{"compound": "uncovered (0001) face of ruthenium", "system": "band of the antisymmetric C-H stretch of CH2 bonded to C and S (mixed with the antisymmetric C-H stretch of CH3 bonded to C; one mode per cell) at the reacting site after the step EtSH → SEt* + H* (EtSH dissociates at a bond to H), cell area 1.0 nm²", "method": "r²SCAN+rVV10", "remark": "such values missed their lab check in r2SCAN+rVV10; the product may have lower forms", "harmonic wavenumber [cm-1]": 3111, "anharmonic wavenumber (Morse estimate) [cm-1]": 2981, "harmonic wavenumber with D in place of H [cm-1]": 2308}
{"compound": "Si(100)-(2×1) surface made up of H–Si–Si–NH₂ dimers with all NH₂ groups on one side of the row", "system": "band of the antisymmetric Si-N stretch of NH bonded to two Si (one mode per cell) at the reacting site after the step N-H* + SiMe3(NMe2) → N-SiMe3* + HNMe2, cell area 1.2 nm²", "method": "DFT-PBEsol", "remark": "the product may have lower forms", "harmonic wavenumber [cm-1]": 933}
{"compound": "hydroxylated α-Al2O3(0001), with 15.3 bridging OH per nm²", "system": "band of the bend of OH bonded to two Al (the highest in wavenumber of 3 such; 3 modes per cell) at the reacting site before the step O-H* + SiMe3(NMe2) → O-SiMe3* + HNMe2, 1.4 nm² cell", "method": "DFT-PBEsol", "remark": "such values missed their lab check in r2SCAN+rVV10", "harmonic wavenumber (intensity-weighted mean) [cm-1]": 899}
{"compound": "β-Si₃N₄(0001) (NH₂: 6.0 nm⁻², NH: 6.0 nm⁻²)", "system": "band of the Si-N stretch of NH2 bonded to Si (mixed with the motion of the slab's own bonds; one mode per cell) at the reacting site after the step N-H* + Hf(NMe2)4 → N-Hf(NMe2)3* + HNMe2, cell area 1.5 nm²", "method": "r²SCAN+rVV10", "remark": "such values missed their lab check in r2SCAN+rVV10; the product may have lower forms", "harmonic wavenumber [cm-1]": 861, "harmonic wavenumber with D in place of H [cm-1]": 824}
{"compound": "α-quartz silicon(IV) oxide", "space_group": "P3₂21", "system": "C(Si)-V(Si), charge -4, C1 symmetry, local vibrational mode: the highest of 2, mainly a stretch of O-C", "method": "RPBE at r²SCAN's lattice", "remark": "its lab check passed, but had no case like this; the structure may be metastable in r2SCAN", "harmonic wavenumber [cm-1]": 1735}
{"compound": "zincblende zinc monoselenide", "system": "N(Se)-Hᵢ, charge 0, C3v symmetry, local vibrational mode: the 3rd highest of 4, 2-fold degenerate", "method": "PBEsol at r²SCAN's lattice", "harmonic wavenumber (64-site cell, one k-point) [cm-1]": 504}
{"compound": "monoclinic hafnium(IV) oxide", "space_group": "P2₁/c", "system": "Ca(Hf)-Hᵢ, charge -1, C1 symmetry, local vibrational mode: the 3rd highest of 3, a bend or wag of H across its bond to O", "method": "HSE06 at r²SCAN's lattice", "remark": "may lie within the host's longitudinal optical band", "harmonic wavenumber [cm-1]": 839}
{"compound": "gaseous ClCN⁻", "system": "doublet, anion of: cyanogen chloride", "method": "ωB97X-D3(BJ)", "harmonic wavenumber (mode 1 of 3 in ascending order) [cm-1]": 82, "harmonic wavenumber (mode 2 of 3 in ascending order) [cm-1]": 319, "harmonic wavenumber (mode 3 of 3 in ascending order) [cm-1]": 2207}
{"compound": "AlN(101̄0) passivated with one NH₂ group on every outermost Al and one H atom on every outermost N", "system": "band of the antisymmetric C-H stretch of CH3 bonded to N (the higher in wavenumber of 2 such; 2 modes per cell) at the reacting site after the step N-H* + Hf(NEtMe)4 → N-Hf(NEtMe)3* + HNEtMe, cell area 0.9 nm²", "method": "rev-vdW-DF2", "remark": "the product may have lower forms", "harmonic wavenumber (intensity-weighted mean) [cm-1]": 2994}
{"compound": "H-covered 4H-SiC(0001) with bilayer steps", "system": "band of the C-H stretch of CH bonded to three Si (2 modes per cell) at the reacting site before the step H* + H* → H2(g) (at two neighbouring atoms of a step's edge (C-H and C-H); with very narrow terraces), 2.6 nm² cell", "method": "rev-vdW-DF2", "harmonic wavenumber (intensity-weighted mean) [cm-1]": 2925}
{"compound": "diamond-cubic Ge", "space_group": "Fd-3m", "system": "interstitial O next to interstitial O, at the measured lattice, charge 0, Cs symmetry, local vibrational mode: the 3rd highest of 4, shared by the defect's O and O", "method": "DFT-r2SCAN", "harmonic wavenumber [cm-1]": 543, "harmonic wavenumber (64-site cell, one k-point) [cm-1]": 549, "harmonic wavenumber (¹⁸O in place of ¹⁶O at both of the defect's O) [cm-1]": 520}
{"compound": "gaseous AuI2⁺", "system": "triplet, cation of: gold diiodide", "method": "ωB97X-D3(BJ)", "remark": "a ground state's spin is unsure", "harmonic wavenumber (mode 1 of 4 in ascending order) [cm-1]": 43, "harmonic wavenumber (mode 2 of 4 in ascending order) [cm-1]": 44, "harmonic wavenumber (mode 3 of 4 in ascending order) [cm-1]": 155, "harmonic wavenumber (mode 4 of 4 in ascending order) [cm-1]": 213}